DFT results

crystal & case & theory & remark & result \\
\hline
α-cristobalite SiO$_{2}$(101) surface with 4.9 single silanol groups per nm² & O atom (in C3H9O4Si; bonded to 2 O) of the adsorbed product of the step O-SiMe2(OMe)* + O3 → O-SiMe(OMe)(OOOMe)* (earlier: SiMe2(OMe)2 binds at O-H and loses OMe as MeOH), coverage = 0.61/nm2 & r2SCAN ΔSCF on r2SCAN+rVV10 geometries & not checked against measurements; the product may have lower forms & initial-state part of the O 1s shift (relative to O bonded to 2 O in gaseous O3) -4.21 eV \\
aminated m-HfO$_{2}$(001) surface with bridging NH$_{2}$ and bridging OH coverages of 3.8 and 3.8 nm⁻², respectively & O atom (bonded to O, and to N of the surface) of intact adsorbed O3, coverage = 0.95/nm2 & r2SCAN ΔSCF on r2SCAN+rVV10 geometries & its lab check passed, but had no case like this; the surface is metastable, as it has a lower form; at best metastable, as a reacted form is lower; a bond of the surface opens & initial-state part of the O 1s shift (relative to the substrate's own line) 3.09 eV \\